Computed values

ordered GaSe<sub>0.75</sub>S<sub>0.25</sub> (space group P3m1, #156) | rSCAN (remark: doubtful: it includes the strain energy of another functional's geometry) | E<sub>f</sub>: -0.71 eV atom⁻¹
HgPbSe<sub>2</sub> (space group P-4m2, #115) | DFT-PBEsol (remark: doubtful: the gap is so narrow that the bands may be crossed or inverted) | calculated energy band gap: 0.06 eV